According to r²SCAN ΔSCF on r²SCAN+rVV10 geometries, a C atom (in C2H5; bonded to 3 H and C) of the adsorbed product of the step ZnEt2 → ZnEt* + Et* on O(2×2)/Ru(0001) surface with hcp-site O at 1/4 ML coverage (θ = 0.99 nm⁻²) (remark: its lab check passed, but had no case like this; the product may have lower forms) has a core-level C 1s binding energy (from the Fermi level, calibrated to one measured line) of 284.35 eV.

According to r²SCAN on r²SCAN+rVV10 geometries, an N atom (bonded to N) of intact adsorbed N2O on amorphous Al2O3 with 7.2 F per nm² (coverage 0.90 per nm²) (remark: one small patch, and a learned potential made the glass; the surface is metastable, as it has a lower form; less sure, as electrons probably drifted into a level that the hole pulls down) has a Bader charge of N (with the core hole, counting its charge) of -0.18 e and an adsorbate's gain of Bader electrons with the core hole (which overstates the charge transfer) of 0.30.

At the r2SCAN meta-GGA level, an O atom (bonded to 1 Ga and 3 Zn; 3.00 Å from the defect) at an O vacancy holding one H (charge +1; as H on metal; the missing O was bonded to 2 In and 2 Zn; nearest metals Zn at 2.0 Å, Zn at 2.0 Å, In at 2.1 Å, Zn at 3.2 Å and Ga at 3.3 Å) in InGaZnO4 quenched into the amorphous state at 270 K ps⁻¹ (remark: not checked against measurements; a learned potential made the glass; includes a lasting rearrangement of the glass; without the cell's charged background, about 0.2 eV higher per unit of positive charge; with the core hole its sign may differ) shows an initial-state O 1s binding-energy shift (relative to its element's mean in the defect-free film) of -0.09 eV and an initial-state O 1s binding-energy shift (relative to the same atom without the defect) of -0.04 eV.

At the LDA on r²SCAN+rVV10 geometries level, a shorted capacitor of wurtzite AlN (0001) between Co(0001) electrodes (8 cation planes thick, hcp Co strained to fit the film, abrupt single-domain model) (remark: not checked against measurements; an electrode reconstructed) shows an out-of-plane electric field in the film (negative if it opposes the polarization) of 0.4 MV/cm.

At the r²SCAN+rVV10 level, one Li atom on substrate-free monolayer 1H-MoSe2 with one vacant Mo site (adsorption configuration, supercell of 80 atoms excluding the adatom) shows a highest filled level relative to the vacuum (on the atom's side) of -5.34 eV and a lowest empty level relative to the vacuum (on the atom's side) of -5.05 eV.

At the r²SCAN-D4//PBE0-D3(BJ) level, the gas-phase reaction ReCp(CO)2(SMe2) → ReCp(CO)(SMe2) + CO (remark: not checked against measurements) shows a bond dissociation enthalpy at 298 K of 300.8 kJ/mol.

According to HSE06 on r²SCAN geometries, a Ga atom (neighbours O at 1.82, 1.85 and 1.87 Å; nearest metal In at 3.10 Å; 1.72 Å from the defect) with the most spin in its sphere at an O vacancy (charge +1; the missing O was bonded to 1 In, 1 Ga and 1 Zn; nearest metals Ga at 1.7 Å, In at 2.3 Å, Zn at 2.4 Å, In at 2.9 Å and Zn at 3.2 Å) in In-Ga-Zn oxide (amorphous, 4:2:3 metal atomic ratio) (remark: a learned potential made the glass; it may ionize in a larger cell; this form is never the stable one in HSE06) has a net s spin on the atom (in its PAW sphere) of 0.091 electrons, a net p spin on the atom (in its PAW sphere) of 0.095 electrons and a net d spin on the atom (in its PAW sphere) of 0.010 electrons.

At the rev-vdW-DF2 level, CH3O adlayer on Si-terminated MnP-type RhSi(011) (b < a < c) (surface cell area 1.58 nm²) shows a work function (0.6 per nm²) of 4.78 eV, a mean Bader charge per adsorbate (0.6 per nm²) of -0.80 e, a work function (2.5 per nm²) of 4.64 eV, a mean Bader charge per adsorbate (2.5 per nm²) of -0.80 e, a work function (5.1 per nm²) of 4.49 eV and a mean Bader charge per adsorbate (5.1 per nm²) of -0.79 e.

At the optB88-vdW//PBE0-D3(BJ) level, the gas-phase reaction RuOF4 → RuF4 + O (remark: not checked against measurements) shows a reaction enthalpy at 298 K of 442.1 kJ/mol.

According to LAK, Pd3S [Cmcm, no. 63] (crystal structure from r²SCAN, cell edges b, c, a in order of increasing length) has a mean Fermi velocity of 4.91 ×10⁵ m/s.

According to scalar-relativistic PBE0, the isolated neutral Ne–Sn diatomic system (lowest electronic state obtained, classical binary collision, repulsive part of the potential only, energy in the centre-of-mass frame) (remark: not checked against measurements) has a momentum-transfer cross section (at 100 eV) of 3.45 Å², a momentum-transfer cross section (at 300 eV) of 2.06 Å², a momentum-transfer cross section (at 1000 eV) of 1.00 Å² and a momentum-transfer cross section (at 3000 eV) of 0.472 Å².

At the ωB97X-D3(BJ) level, gaseous AlH(SiCl2CH3)(CH3) shows a dipole moment of 2.05 D.

According to PBE0-D3(BJ), the gas-phase reaction Sb(OiPr)3 + NH3 → Sb(NH2)(OiPr)2 + iPrOH has a magnitude of the transition state's imaginary frequency of 707 cm-1, a N-H distance in the transition state (breaking bond) of 1.176 Å, a Sb-O distance in the transition state (breaking bond) of 2.350 Å, a O-H distance in the transition state (forming bond) of 1.321 Å and a Sb-N distance in the transition state (forming bond) of 2.159 Å.

According to CCSD(T)//PBE0-D3(BJ), the gas-phase reaction SnF4(OMe2) → SnF4 + Me2O (remark: not checked against measurements) has a bond dissociation enthalpy at 298 K of 89.3 kJ/mol.

According to transition-state theory on r²SCAN+rVV10, the reaction C5H9O2* + H* → tBuCOOH at a full inhibitor layer of pivalic acid (bound by tBuCOOH + OH* → C5H9O2* + H2O; 3.3 per nm²) on OH-terminated amorphous HfO2 (6.7 OH nm⁻²) (1.19 nm² supercell) (remark: this method missed its lab check on layers' densities and losses; from a constrained structure, not a true saddle; one patch of a glass that a learned potential made; with estimated vibrations) has a log10 of the net rate per site in s⁻¹, ignoring competing reactions (150 °C) of -10.3, a log10 of the net rate per site in s⁻¹, ignoring competing reactions (250 °C) of -4.7, a log10 of the net rate per site in s⁻¹, ignoring competing reactions (350 °C) of -1.0 and a log10 of the net rate per site in s⁻¹, ignoring competing reactions (450 °C) of 1.7.

At the r²SCAN+rVV10 level, SiH3Cl on a Si(100)-(2×1) slab whose dimer atoms each carry one Cl (molecular adsorption, coverage 0.85 nm⁻²) (remark: not checked against measurements) shows an adsorption energy (negative if bound) of -0.20 eV.